{"compound": "gaseous Fe(CO)3(OH2)", "system": "name: aquatricarbonyliron", "method": "B2GP-PLYP-D3(BJ)//ωB97X-D3(BJ)", "remark": "not checked against measurements; spin-contaminated", "ionization energy without geometry relaxation [eV]": 6.93, "vertical electron affinity EA_v [eV]": 0.34}
{"compound": "gaseous VOCl2", "system": "name: dichlorooxovanadium", "method": "ωB97M-V//ωB97X-D3(BJ)", "remark": "not checked against measurements; unsure, as CCSD(T) disagrees", "ionization energy without geometry relaxation [eV]": 10.49, "adiabatic IE [eV]": 10.12}